OH* → H* + O* on tetragonal WSi$_{2}$(112), Si termination, O precoverage 14.5 nm⁻² (1.24 nm² cell) was studied in r2SCAN+rVV10//rev-vdW-DF2 (remark: the same calculation in rev-vdW-DF2 missed its lab check on clean surfaces' barriers; the surface itself rearranges; the layer rearranges into a higher form than its reference, and a lower one may exist; the layer has a lower arrangement that the search missed; the layer rearranges into a lower form than its reference; may include a further rebuilding of the surface), where its forward barrier E$_{a}$,fwd, referenced to the adsorbed reactant equals 2.04 eV.
The reaction Cu* + 2 Cl* + Htfac(g) → Cu vacancy + CuCl(tfac)(g) + HCl(g) (tfac = trifluoroacetylacetonate) at a top Cu atom (originally bonded to 4 Cl) on CuCl$_{2}$(001) (1.67 nm² cell) was studied in rev-vdW-DF2//r2SCAN+rVV10 (remark: r2SCAN+rVV10 missed its lab check on which materials etch; a lower magnetic state may exist; its electronic state is in doubt), where its overall reaction energy per atom removed equals 2.62 eV.
Within PBEsol + Landauer transport, Mn substituting for Co at the Σ9 (221)[1-10] symmetric tilt grain boundary in fluorite CoSi2 (2.36 solute atoms per nm²) (remark: the same calculation in r2SCAN missed its lab check on pure metals' clean boundaries; a lower, rearranged form isn't counted; what a magnetic solute adds depends strongly on the functional; the functionals differ on the solute's moment; may not be converged) is found to have a RA_↑ of 3.53 fΩ m² and a specific resistance of the spin-down channel of 2.95 fΩ m².
Sulfur trapped by the aluminum vacancy in tetragonal Ru$_{2}$Al$_{3}$ (I4/mmm, tetragonal) (the lowest of the inequivalent Al sites, S next to 4 Ru and 5 Al) was studied in r2SCAN+rVV10 on rescaled r2SCAN geometries (remark: not checked against measurements), where its binding energy of interstitial sulfur to the vacancy excluding ZPE (positive for attraction) equals 4.83 eV and its vacancy trap binding energy for the sulfur interstitial (attraction positive, r2SCAN ZPVE included) equals 4.85 eV.
Within rev-vdW-DF2, an ordered monolayer of the thiol C6HF5S (R-SH → RS* + ½ H2, R = pentafluorophenyl) on clean tantalum (110) surface (3.26 molecules per nm², 2 per cell) (remark: a ring has leant over, and binds through its carbons) is found to have an average number of molecule–surface bonds of 9.5 per molecule, an average C(molecule)–Ta(surface) bond distance of 2.40 Å, a distance from the adsorbed molecule's F to the surface Ta it is bonded to of 2.24 Å and an average S(molecule)–Ta(surface) bond distance of 2.57 Å.
RhO(CH$_{2}$CHCH$_{2}$)(ads) → Rh(CH$_{2}$CHCH$_{2}$)(ads) + O(ads) on the Rh(100) surface was studied in rev-vdW-DF2 (remark: this method puts whole depositions too far uphill), where its ΔE of reaction with adsorbates at infinite separation equals -0.02 eV.
Within DFT-r2SCAN, a freestanding 1.23 nm thick membrane with (100) surface orientation, made of orthorhombic Ni$_{2}$Si (Pnma, orthorhombic) (30 atomic layers, both faces Ni-terminated and cut 0.63 Å above the next Ni layer, 300 K, current along [010]) (remark: not checked against measurements) is found to have a ballistic conductance normalised to width of 8.13 G₀/nm, a ballistic Landauer conductance per cross-sectional area G/A of 0.510 ×10¹⁵ S/m², a ballistic conductance per unit area relative to bulk of 0.784 and a bulk-normalized conductivity (CRTA, same τ as bulk) of 0.576.
an O vacancy with added H near the interface of monoclinic HfO$_{2}$(001) on amorphous SiO$_{2}$ (0.5 Å into the monoclinic HfO2 from interface 2) was studied in TASK (remark: one site in one model; a metastable level in HSE06; the same calculation in HSE06 missed its lab check), where its Fermi level above the monoclinic HfO$_{2}$ VBM at which charge states +1 and 0 have equal formation energy equals 4.27 eV and its Fermi level above the monoclinic HfO$_{2}$ VBM at which charge states 0 and -1 have equal formation energy equals 3.67 eV.